When Ba₄O₃ (space group Pm3̄m) is calculated with optB86b-vdW, the volume is 24.3 Å³/atom.
We ran r²SCAN on Ca₂CuCoN₂ (space group Pmmm) and found that its volume is 15.0 Å³/atom.
We ran r²SCAN on Ta₄CoC₂ (space group Cmcm) and found that its volume is 13.2 Å³/atom.
When TlDyTe₂ (space group R3̄m) is calculated with r²SCAN, the volume is 34.8 Å³/atom.